Simulation summary

## AsGaInN (No. 156), neutral arsenic monovacancy, supercell of 36 atoms
DFT (LDA) results
average DOS within approximately ±0.4 eV of the Fermi level: 0.112 states/eV per atom

## RhRu3 (No. 187), (0001) biaxial strain, ε∥ = -0.5%
DFT-r2SCAN results
average DOS within approximately ±0.4 eV of the Fermi level: 0.878 states/eV per atom

## NbS5Se3TaW2 (No. 6)
r2SCAN+rVV10 results
average DOS within approximately ±0.4 eV of the Fermi level: 0.325 states/eV per atom

## Ga2NP (P3m1), Si substituting for Ga (next to 1 N), 25% Si
DFT-PBE results
remark: doubtful
average DOS within approximately ±0.4 eV of the Fermi level: 0.189 states/eV per atom

## CNTaW (No. 25), tantalum-site bismuth, 25% Bi-doped
DFT-r2SCAN results
average DOS within approximately ±0.4 eV of the Fermi level: 0.258 states/eV per atom

## CInScTa (No. 187)
DFT-PBE results
average DOS within approximately ±0.4 eV of the Fermi level: 0.374 states/eV per atom

## PdSe2 (Pa-3), Cu substituting for Pd, 25% Cu
DFT (LDA) results
average DOS within approximately ±0.4 eV of the Fermi level: 0.566 states/eV per atom

## rock salt titanium monocarbide (No. 225), titanium-site tungsten, on 1 of 16 sublattice sites
DFT-PBE results
average DOS within approximately ±0.4 eV of the Fermi level: 0.210 states/eV per atom

## CPTiW (No. 160), phosphorus-site chlorine, on 1 of 7 sublattice sites
r2SCAN+SOC results
average DOS within approximately ±0.4 eV of the Fermi level: 0.445 states/eV per atom

## Pt5Pd3 (P2/m), In substituting for Pd (next to 6 Pd and 6 Pt), 8.33% In
DFT (LDA) results
remark: doubtful
average DOS within approximately ±0.4 eV of the Fermi level: 1.371 states/eV per atom

## Sc5Si3 (No. 193), neutral scandium monovacancy (8-fold site), supercell of 32 atoms
TPSS results
average DOS within approximately ±0.4 eV of the Fermi level: 0.627 states/eV per atom

## Cu2Na (No. 227), copper-site cadmium, on 1 of 16 sublattice sites
DFT-r2SCAN results
average DOS within approximately ±0.4 eV of the Fermi level: 0.282 states/eV per atom

## AgAl5Ta2 (No. 123)
DFT-PBE results
average DOS within approximately ±0.4 eV of the Fermi level: 0.534 states/eV per atom

## C3GeSi4 (No. 215)
SCAN results
average DOS within approximately ±0.4 eV of the Fermi level: 0.105 states/eV per atom

## TiZrNbN3 (Fmm2)
rSCAN results
average DOS within approximately ±0.4 eV of the Fermi level: 0.420 states/eV per atom

## Au4In6K (No. 187), indium-site cadmium (4-fold site), 8.33% Cd-doped
DFT-PBEsol results
average DOS within approximately ±0.4 eV of the Fermi level: 0.349 states/eV per atom